Simulation summary

[DFT-r2SCAN] Ru [Fm-3m, No. 225], sheared along [110] on (001), cell otherwise free to relax (remark: past the first instability in r2SCAN): frequency of the softest non-translational phonon mode in a small supercell under 7% shear strain (negative values denote imaginary modes) = -1.80 THz, frequency of the softest non-translational phonon mode in a small supercell under 14% shear strain (negative values denote imaginary modes) = -4.64 THz, frequency of the softest non-translational phonon mode in a small supercell under 21% shear strain (negative values denote imaginary modes) = -6.43 THz
[DFT-r2SCAN] TaAl3 [I4/mmm, No. 139], D0₂₂ lattice strained normal to the (100) plane, in-plane lattice parameters held fixed: lowest phonon frequency at 12% tensile strain (small-supercell wavevectors, translational modes excluded, negative if imaginary) = 1.70 THz, lowest phonon frequency at 15% tensile strain (small-supercell wavevectors, translational modes excluded, negative if imaginary) = 0.68 THz
[DFT-r2SCAN] CoAl [Pm-3m, No. 221], under [110] uniaxial tensile stress (remark: run without spin, though a magnetic state lies lower at the highest stress): lowest phonon frequency at 7.5% tensile strain (small-supercell wavevectors, translational modes excluded, negative if imaginary) = 4.58 THz, lowest phonon frequency at 10% tensile strain (small-supercell wavevectors, translational modes excluded, negative if imaginary) = 4.09 THz